Computed values

Within DFT-r2SCAN, InSb (F-43m) with Se replacing 3.12% of the Sb atoms (4.5×10²⁰ cm⁻³) (periodic doping, neutral charge state, lattice vectors held at pristine r2SCAN+rVV10 values, SOC off) (remark: the same calculation in HSE06 missed its lab check; the sampled k-points may miss some valleys) is found to have an optical effective mass of the electrons of 0.175 m_e and a unscreened plasma energy of 1.88 eV. Within DFT-r2SCAN, an O atom (bonded to 1 In and 2 Ga; 3.01 Å from the defect) at an O vacancy holding one H (charge +1; as H on metal; the missing O was bonded to 4 Ga; nearest metals Ga at 1.9 Å, Ga at 2.1 Å, Ga at 2.5 Å, Ga at 2.7 Å and Ga at 3.0 Å) in amorphous indium gallium oxide with an atomic In:Ga ratio of 1:5 (remark: not checked against measurements; a learned potential made the glass; the structure isn't a minimum in HSE06; includes a lasting rearrangement of the glass; without the cell's charged background, about 0.2 eV higher per unit of positive charge; with the core hole its sign may differ) is found to have an initial-state O 1s binding-energy shift (relative to its element's mean in the defect-free film) of -0.61 eV and an initial-state O 1s binding-energy shift (relative to the same atom without the defect) of -0.26 eV.